{"formula": "YCo4B4", "sg": "P42/nmc", "xc": "r2SCAN", "remark": "the magnetic order is undecided", "maximum local magnetic moment [Bohr magnetons]": 0.64, "μ0M [T]": 0.00, "magnitude of the spin polarization at the Fermi level [%]": 0.0, "energy gain of the FM state over the most stable alternative spin configuration [meV per magnetic atom]": -1}
{"formula": "LiRhO3", "sg": "R3c", "xc": "r2SCAN", "maximum local magnetic moment [Bohr magnetons]": 0.80, "μ0M [T]": 0.48, "magnitude of the spin polarization at the Fermi level [%]": 59, "energy gain of the FM state over the most stable alternative spin configuration [meV per magnetic atom]": 34.6}